DFT results

DFT-r2SCAN predicts that La$_3$Al$_2$Sn$_3$ (No. 63) has a Fermi-level density of states of 0.47 per eV per atom. r2SCAN + SOC gives Cs2CaRuH6 (P-3m1) an electronic band gap at the r2SCAN+SOC level of 1.49 eV.